formula, space group, functional, result
NaCa4(BO3)3, "Ama2, no. 40", r2SCAN, stiffness matrix element C44 44.2 GPa; stiffness matrix element C55 22.2 GPa; stiffness matrix element C66 45.2 GPa
ordered Mg0.75Hg0.25Te, "P-43m, no. 215", r²SCAN+rVV10 and r²SCAN, stiffness matrix element C11 49.8 GPa; stiffness matrix element C12 34.5 GPa; stiffness matrix element C44 18.6 GPa
Ag2SiSe3, "Cc, no. 9", r²SCAN+rVV10 and r²SCAN, stiffness matrix element C44 29.5 GPa; stiffness matrix element C55 9.5 GPa; stiffness matrix element C66 14.3 GPa; stiffness matrix element C15 4.5 GPa; stiffness matrix element C25 -1.9 GPa; stiffness matrix element C35 3.5 GPa
sodium zinc tin sulfide (Na2ZnSn2S6), "Fdd2, no. 43", r²SCAN+rVV10 and r²SCAN, stiffness matrix element C44 8.1 GPa; stiffness matrix element C55 14.7 GPa; stiffness matrix element C66 14.4 GPa
LaBS3, "Pna21, no. 33", r2SCAN, stiffness matrix element C11 59.2 GPa; stiffness matrix element C12 47.9 GPa; stiffness matrix element C13 45.7 GPa; stiffness matrix element C22 96.4 GPa; stiffness matrix element C23 37.1 GPa; stiffness matrix element C33 93.3 GPa
barium lutetium iron oxide (BaLuFe4O7), "P21, no. 4", r²SCAN+U and HSE06, stiffness matrix element C44 47.1 GPa; stiffness matrix element C55 32.7 GPa; stiffness matrix element C66 48.7 GPa; stiffness matrix element C15 -6.5 GPa; stiffness matrix element C25 -1.4 GPa; stiffness matrix element C35 2.4 GPa
plumboselite (Pb3O2(SeO3)), Cmc21, r²SCAN+rVV10 and r²SCAN, stiffness matrix element C11 93.9 GPa; stiffness matrix element C12 32.4 GPa; stiffness matrix element C13 21.4 GPa; stiffness matrix element C22 46.2 GPa; stiffness matrix element C23 19.7 GPa; stiffness matrix element C33 86.5 GPa
In2SeS2, "I41md, no. 109", r²SCAN+rVV10 and r²SCAN, stiffness matrix element C11 45.8 GPa; stiffness matrix element C12 8.6 GPa; stiffness matrix element C13 10.2 GPa; stiffness matrix element C33 35.9 GPa; stiffness matrix element C44 13.6 GPa; stiffness matrix element C66 6.1 GPa
barium copper iron fluoride (BaCuFeF7), "Cc, no. 9", r²SCAN+U and HSE06, stiffness matrix element C46 2.5 GPa
SrLaGaO4, I4mm, r2SCAN, stiffness matrix element C11 251 GPa; stiffness matrix element C12 84.9 GPa; stiffness matrix element C13 121 GPa; stiffness matrix element C33 249 GPa; stiffness matrix element C44 85.9 GPa; stiffness matrix element C66 87.8 GPa
chalcopyrite-type silver iron sulfide, -, r²SCAN and HSE06, stiffness matrix element C11 86.1 GPa; stiffness matrix element C12 61.2 GPa; stiffness matrix element C13 58.1 GPa; stiffness matrix element C33 75.3 GPa; stiffness matrix element C44 19.3 GPa; stiffness matrix element C66 21.6 GPa
CaZrGe2O7, C2, r2SCAN, stiffness matrix element C46 26.0 GPa
barium gold tin sulfide (BaAu2SnS4), "C2221, no. 20", r²SCAN+rVV10 and r²SCAN, stiffness matrix element C11 89.3 GPa; stiffness matrix element C12 34.5 GPa; stiffness matrix element C13 36.4 GPa; stiffness matrix element C22 46.3 GPa; stiffness matrix element C23 22.6 GPa; stiffness matrix element C33 46.6 GPa
rubidium zinc phosphate, "P21, no. 4", r2SCAN, stiffness matrix element C46 -4.0 GPa
La2BiO5, C2, r2SCAN, stiffness matrix element C44 24.0 GPa; stiffness matrix element C55 42.0 GPa; stiffness matrix element C66 27.2 GPa; stiffness matrix element C15 -4.2 GPa; stiffness matrix element C25 -2.1 GPa; stiffness matrix element C35 -10.5 GPa
ordered Sn0.125Ge0.875Te, "R3m, no. 160", r²SCAN+rVV10 and r²SCAN, stiffness matrix element C11 95.2 GPa; stiffness matrix element C12 19.0 GPa; stiffness matrix element C13 21.4 GPa; stiffness matrix element C33 39.4 GPa; stiffness matrix element C44 33.4 GPa; stiffness matrix element C14 -20.2 GPa
CsSmGeS4, "P212121, no. 19", r²SCAN+rVV10 and r²SCAN, stiffness matrix element C11 51.9 GPa; stiffness matrix element C12 14.9 GPa; stiffness matrix element C13 10.4 GPa; stiffness matrix element C22 67.1 GPa; stiffness matrix element C23 10.7 GPa; stiffness matrix element C33 47.0 GPa
zinc manganese chromium sulfide (ZnMnCr4S8), "F-43m, no. 216", r²SCAN and HSE06, stiffness matrix element C11 132 GPa; stiffness matrix element C12 70.1 GPa; stiffness matrix element C44 50.7 GPa
gallium aluminum oxide (GaAlO3), "R32, no. 155", r2SCAN, stiffness matrix element C11 452 GPa; stiffness matrix element C12 180 GPa; stiffness matrix element C13 132 GPa; stiffness matrix element C33 434 GPa; stiffness matrix element C44 113 GPa; stiffness matrix element C14 21.6 GPa
LiMnFeF6, P321, r²SCAN+U and HSE06, stiffness matrix element C11 113 GPa; stiffness matrix element C12 49.8 GPa; stiffness matrix element C13 54.3 GPa; stiffness matrix element C33 91.7 GPa; stiffness matrix element C44 36.5 GPa; stiffness matrix element C14 -8.8 GPa
calcium bismuth manganese oxide (CaBi2MnO6), "R3, no. 146", r²SCAN+U and HSE06, stiffness matrix element C15 -19.5 GPa
ordered Sr3.5Ca0.5PdO6, "R32, no. 155", r2SCAN, stiffness matrix element C11 174 GPa; stiffness matrix element C12 70.4 GPa; stiffness matrix element C13 64.1 GPa; stiffness matrix element C33 227 GPa; stiffness matrix element C44 63.9 GPa; stiffness matrix element C14 5.8 GPa
TiP2S6, "Fdd2, no. 43", r2SCAN, stiffness matrix element C11 12.5 GPa; stiffness matrix element C12 8.8 GPa; stiffness matrix element C13 3.7 GPa; stiffness matrix element C22 22.0 GPa; stiffness matrix element C23 15.7 GPa; stiffness matrix element C33 55.0 GPa
Sc3AsO7, C2221, r2SCAN, stiffness matrix element C44 123 GPa; stiffness matrix element C55 146 GPa; stiffness matrix element C66 78.4 GPa
ordered Sr0.5Ca0.5SnO3, "Pmn21, no. 31", r2SCAN, stiffness matrix element C11 282 GPa; stiffness matrix element C12 100 GPa; stiffness matrix element C13 106 GPa; stiffness matrix element C22 280 GPa; stiffness matrix element C23 115 GPa; stiffness matrix element C33 267 GPa
NiTi3Sn2(PO4)6, "R3, no. 146", r²SCAN+U and HSE06, stiffness matrix element C11 103 GPa; stiffness matrix element C12 2.1 GPa; stiffness matrix element C13 35.9 GPa; stiffness matrix element C33 125 GPa; stiffness matrix element C44 47.6 GPa; stiffness matrix element C14 -4.8 GPa
Ga2Te3, Imm2, r²SCAN+rVV10 and r²SCAN, stiffness matrix element C44 24.3 GPa; stiffness matrix element C55 23.6 GPa; stiffness matrix element C66 9.2 GPa
lanthanum titanium tantalum oxide (LaTiTaO6), "Pna21, no. 33", r2SCAN, stiffness matrix element C44 104 GPa; stiffness matrix element C55 71.2 GPa; stiffness matrix element C66 93.8 GPa
wurtzite MgSe, P63mc, r²SCAN+rVV10 and r²SCAN, stiffness matrix element C11 75.3 GPa; stiffness matrix element C12 42.9 GPa; stiffness matrix element C13 36.4 GPa; stiffness matrix element C33 77.1 GPa; stiffness matrix element C44 15.4 GPa
Zn3GaB6PO12, "R3m, no. 160", r2SCAN, stiffness matrix element C11 331 GPa; stiffness matrix element C12 133 GPa; stiffness matrix element C13 129 GPa; stiffness matrix element C33 338 GPa; stiffness matrix element C44 96.0 GPa; stiffness matrix element C14 9.0 GPa
aluminum phosphate, "C2, no. 5", r2SCAN, stiffness matrix element C44 9.6 GPa; stiffness matrix element C55 35.6 GPa; stiffness matrix element C66 24.3 GPa; stiffness matrix element C15 -10.6 GPa; stiffness matrix element C25 5.9 GPa; stiffness matrix element C35 -4.7 GPa
CuAlP2S6, "R3, no. 146", r²SCAN+rVV10 and r²SCAN, stiffness matrix element C11 145 GPa; stiffness matrix element C12 41.0 GPa; stiffness matrix element C13 4.3 GPa; stiffness matrix element C33 36.1 GPa; stiffness matrix element C44 7.3 GPa; stiffness matrix element C14 -0.9 GPa